First-principles data

With DFT-r2SCAN, we obtain for Sc3TiRh4 (P4/mmm) an interband ε2 (3 eV) of 11 and an interband ε2 (5 eV) of 13.